Simulation summary

compound	space group	method	elastic shear modulus [GPa]	tensile modulus [GPa]
KNiGa4Ge2	P4/mmm	DFT (r2SCAN)	21	56
trigonal HfMo2O8	P-31c	DFT (r2SCAN)	19	45
Sr2CuSiH	P63/mmc	r2SCAN+rVV10	22	54
TiGe2O6	Pbcn	DFT (r2SCAN)	127	322
TaNiPd4Au4	Cmmm	DFT (PBEsol)	54	148
Ta4Ni3IrPt4	Pm	DFT (r2SCAN)	87	234
LiRuAl2	P4/mmm	DFT (r2SCAN)	85.2	201
PdCu47Ge6	P-6	DFT (r2SCAN)	46	127
Hf3AsN3	R3m	DFT (r2SCAN)	75	198
KSc4Zr4Nb2C9F2	R-3m	DFT (r2SCAN)	102	254
Rh20As3P8	P4/mmm	DFT (r2SCAN)	67	180
CsTa3O6	R-3	r2SCAN+rVV10	43	112